Calculated properties

[PET-OMat-S (machine-learned potential)] orthorhombic Ga3P2As(010) slab in Imm2, orthorhombic, 11.8 Å thin film: E_surf = 0.73 J m-2